Calculated properties

- Hf2TiSnO8 [P2]: GGA-PBE energy of mixing from HfTiO4 and HfSnO4 in the P2/c structure 9.739 meV/atom